Calculated properties

Within r2SCAN+rVV10, K2YNpSe4 [P2/m] is found to have a Se 4p orbital occupancy per atom of 4.8 and an occupied Se 4p band center relative to the valence band maximum of -2.98 eV.
K2Pt(H2O2)(CN)4 [C2/c] was studied in r2SCAN, where its K 3p orbital occupancy per atom equals 6.0, its occupied K 3p band center relative to the valence band maximum equals -12.89 eV, its Pt 5d orbital occupancy per atom equals 8.5, its occupied Pt 5d band center relative to the valence band maximum equals -3.64 eV, its C 2p orbital occupancy per atom equals 2.5 and its occupied C 2p band center relative to the valence band maximum equals -4.59 eV.
Within r2SCAN, TiMn4Co10Ga5 [R-3m] is found to have a Ti 3d orbital occupancy per atom of 2.9, a barycentre of the filled part of the Ti 3d band referenced to the Fermi energy of -2.48 eV, a Mn 3d orbital occupancy per atom of 5.7, a barycentre of the filled part of the Mn 3d band referenced to the Fermi energy of -2.30 eV, a Co 3d orbital occupancy per atom of 7.9 and a barycentre of the filled part of the Co 3d band referenced to the Fermi energy of -1.80 eV.
C8H12MgN2O8 [P21/c] was studied in r2SCAN+rVV10, where its N 2p orbital occupancy per atom equals 3.1, its occupied N 2p band center relative to the valence band maximum equals -4.91 eV, its H 1s orbital occupancy per atom equals 0.5, its occupied H 1s band center relative to the valence band maximum equals -5.76 eV, its C 2p orbital occupancy per atom equals 2.3 and its occupied C 2p band center relative to the valence band maximum equals -5.72 eV.